DFT results

CuCNO (R3m, rhombohedral) by r2SCAN meta-GGA → m_e* 0.62 mₑ
ordered Ga0.8Al0.2P (Cm, monoclinic), +2% biaxial strain in the (001) plane by DFT (PBEsol) (remark: doubtful) → m_e* 0.25 mₑ
AlB3N4 (Imm2, orthorhombic), at 1 GPa by GFN1-xTB (tight binding) → m_e* 1.01 mₑ
CsInBrF2 (Imm2, orthorhombic) by PBEsol+D3(BJ) (remark: doubtful) → m_e* 0.61 mₑ
orthorhombic magnesium germanium nitride, -2% biaxial strain in the (001) plane by r²SCAN+rVV10 → m_e* 0.27 mₑ
KMgSb (P4/nmm, tetragonal), -3% biaxial strain in the (001) plane by DFT-LDA → m_e* 0.14 mₑ
beta-silicon tetrabromide, +1% biaxial strain in the (100) plane by r²SCAN+D3(BJ) → m_e* 0.73 mₑ
ordered Ga0.5Al0.5Sb (P-4m2, tetragonal) by DFT (PBE) (remark: doubtful) → m_e* 0.03 mₑ
γ-CuI (F-43m) by r²SCAN+D3(BJ) → m_e* 0.18 mₑ; vs experiment: electron mass 0.33 m_e (from emission band temperature shift, exciton-electron collision emission)
ordered Ge0.75Si0.25O2 (C2/m, monoclinic), -1.6% uniaxial strain along [001] by rev-vdW-DF2 → m_e* 0.28 mₑ
bismuth selenoiodide (BiSeI) (Pnma, orthorhombic) by PBE+D3(BJ) → m_e* 0.27 mₑ
ordered ScIn0.5Ga0.5O3 (P-3m1, trigonal) by DFT-LDA → m_e* 0.30 mₑ
Sc3GaP4 (Cm, monoclinic) by DFT (PBE) (remark: doubtful) → m_e* 0.84 mₑ
bromargyrite (silver bromide), +1% biaxial strain in the (111) plane by AM05 → m_e* 0.20 mₑ; vs experiment: unstrained AgBr (Fm-3m): electron mass 0.289 m_e (polaron mass, low temperature, cyclotron resonance)
ordered Ge0.5Si0.5O2 (P2_1, monoclinic), -0.75% biaxial strain in the (001) plane by DFT (PBE) → m_e* 0.57 mₑ
ordered ZnS0.5Se0.5 (P3m1, trigonal) by r2SCAN meta-GGA → m_e* 0.17 mₑ
ordered Sc0.2Ga0.4Al0.4N (R3m, rhombohedral) by DFT-LDA (remark: doubtful) → m_e* 0.25 mₑ
GaBO2Te (Cc, monoclinic) by PBE+D3(BJ) → m_e* 0.24 mₑ
HfPtS4 (P2/m, monoclinic) by PBE+D3(BJ) → m_e* 0.44 mₑ
ordered Cd0.6Zn0.4S0.6Se0.4 (R3m, rhombohedral), -1.5% uniaxial strain along [1-100] by DFT (PBEsol) → m_e* 0.10 mₑ
ordered W0.5Mo0.5S0.75Se1.25 (P3m1, trigonal), +1.5% biaxial strain in the (0001) plane by PBE+D3(BJ) → m_e* 0.72 mₑ
zinc silicate-II, +2.4% uniaxial strain along [001] by DFT (PBEsol) → m_e* 0.33 mₑ
delafossite AgTaN2, -0.5% biaxial strain in the (11-20) plane by r2SCAN meta-GGA (remark: doubtful) → m_e* 0.37 mₑ
Sn2ScTaO6 (Fm-3m, cubic) by DFT (PBEsol) → m_e* 0.24 mₑ
Li2SnPbI6 (P4/mmm, tetragonal) by DFT (PBE) → m_e* 0.10 mₑ
ScZnAlO4 (R3m, rhombohedral), -3.6% biaxial strain in the (0001) plane, other dimensions held by DFT (PBEsol) → m_e* 0.44 mₑ
Ta3SbO10 (Pmm2, orthorhombic) by DFT (PBE) → m_e* 0.61 mₑ
ordered Hf0.5Ti0.5O2 (Pmn2_1, orthorhombic) by vdW-DF2 → m_e* 1.05 mₑ
ordered Na0.5Li0.5SbSe2 (Pmm2, orthorhombic), +1% uniaxial strain along [001] by DFT (PBE) → m_e* 0.06 mₑ
BeCd2ZnSe4 (Pmm2) by DFT-LDA → m_e* 0.10 mₑ
bismuth oxyiodide (BiOI) (Pnma, orthorhombic) by DFT-LDA → m_e* 0.45 mₑ
BiCuSeO (P4/nmm, tetragonal) by DFT (PBEsol) (remark: doubtful: the gap is so narrow that the bands may be inverted) → m_e* 0.14 mₑ